First-principles data

crystal, case, method, remark, result
fluorinated (-111) face of monoclinic-phase HfO2 carrying 18.3 fluorine atoms per square nanometer, "surface Hf atom (bonded to 3 O and 4 F, and to S of the adsorbate; 2.1 Å below the adsorbate-free surface's top heavy atom) beside intact adsorbed H2S, adsorbate coverage of 0.76 per nm²", r²SCAN on r²SCAN+rVV10 geometries, "the surface is metastable, as it has a lower form; a bond of the surface opens", Q_Bader of Hf (ground state) 2.69 e; q_Bader(Hf) with the core hole (hole charge included) 2.82 e
a 6-atom Mn cluster on α-cristobalite SiO2(101) with 2.4 OSiMe3 and 2.4 OH per nm², "lowest form found, unreacted with the surface", HSE06+D3(BJ)//r²SCAN+rVV10, the same calculation in r2SCAN+rVV10 missed its lab check; may include a change of the surface itself; an atom lies within the surface; rests on an intact structure that is metastable against reacting with the surface; its magnetic state differs between methods, "binding energy per atom relative to free atoms (positive = bound) 1.01 eV; E_frag (4 + 2 atoms, fragments adsorbed) 1.76 eV"